{"compound": "InPd5LaP2", "space_group": "P4/mmm, No. 123", "method": "r2SCAN", "real dielectric function ε_1(633 nm)": -7.0, "imaginary part of the dielectric constant at a wavelength of 633 nm": 19}
{"compound": "Zn2Cu3", "space_group": "Fdd2, No. 43", "method": "r2SCAN", "hyperbolic window width [eV]": 0.00, "average interband dielectric loss factor ε″ over the 800–2500 nm band": 30}
{"compound": "GaAg4Mg", "space_group": "P4/mmm, No. 123", "method": "r2SCAN", "average Bader volume per Mg atom [Å3]": 6.2, "average Bader volume per Ag atom [Å3]": 20.6, "average Bader volume per Ga atom [Å3]": 15.7}
{"compound": "Co4ZrSc3", "space_group": "P4/mmm, No. 123", "method": "r2SCAN", "plasma frequency ω_p [eV]": 4.54, "root-mean-square Fermi velocity [×10⁵ m/s]": 5.78, "ρ_0λ product [×10⁻¹⁶ Ω m²]": 14.1, "lowest Drude plasma frequency [eV]": 4.52, "largest intraband plasma frequency [eV]": 4.55, "best-axis ρλ [×10⁻¹⁶ Ω m²]": 14.0}